Computed values

According to r²SCAN, Pt$_{2}$Co$_{3}$Cu$_{3}$ (C222, no. 21) (remark: doubtful: the cell and its end members may not have kept one structure) has a formation energy referenced to the I4/mmm phases of PtCu$_{3}$ and PtCo$_{3}$ of 88.38 meV/atom.